Compound; Case; Theory; Remark; Result
a-Si3N4 surface bearing 4.3 NH2 groups and 4.3 NH groups per nm²; inhibitor layer of 1-octanethiol (bound by OctSH + NH2* → C8H17S* + NH3), 1.16 nm² surface unit cell; rev-vdW-DF2//r2SCAN+rVV10; "r2SCAN+rVV10 missed its lab check on layers' densities and losses; one patch of a glass that a learned potential made; the slab has a lower form; this layer may not form"; "reaction energy per added molecule (from 0 to 0.9 per nm²) -0.70 eV; reaction energy per added molecule (from 0.9 to 1.7 per nm²) -0.63 eV; reaction energy per added molecule (from 1.7 to 2.6 per nm²) -0.36 eV; reaction energy per added molecule (from 2.6 to 3.4 per nm²) -0.37 eV; reaction energy per added molecule (from 3.4 to 4.3 per nm²) 0.11 eV"
anatase-type TiO2 with a clean exposed (101) plane; ordered monolayer of the amine C12H27N (R-NH2 → RNH2*, R = dodecyl); optB88-vdW on rev-vdW-DF2 geometries; "not checked against measurements; a small difference, which magnifies errors"; "reaction energy per added molecule (on going from 2.58 to 3.45 per nm², negative if favourable) -2.4 eV; reaction energy per added molecule (on going from 3.45 to 5.17 per nm², negative if favourable) -2.4 eV"
bare Pt(111); inhibitor layer of butanethiol (bound by BuSH → C4H9S* + ½ H2), 1.67 nm² cell; optB88-vdW//r2SCAN+rVV10; r2SCAN+rVV10 missed its lab check on layers' densities and losses; "reaction energy per added molecule (from 0 to 0.6 per nm²) -1.87 eV; reaction energy per added molecule (from 0.6 to 1.2 per nm²) -1.85 eV; reaction energy per added molecule (from 1.2 to 1.8 per nm²) -1.97 eV; reaction energy per added molecule (from 1.8 to 2.4 per nm²) -1.83 eV; reaction energy per added molecule (from 2.4 to 3.6 per nm²) -1.50 eV; reaction energy per added molecule (from 3.6 to 4.2 per nm²) -1.65 eV"
α-cristobalite SiO2(101) with 4.9 single silanols per nm²; ordered monolayer of the silanetriol C11H26O3Si (O-H* + R-Si(OH)3 → O-Si(OH)2R* + H2O, R = undecyl); BEEF-vdW on rev-vdW-DF2 geometries; "not checked against measurements; the silanes aren't cross-linked; a small difference, which magnifies errors"; reaction energy per added molecule (on going from 2.45 to 4.90 per nm², negative if favourable) -1.0 eV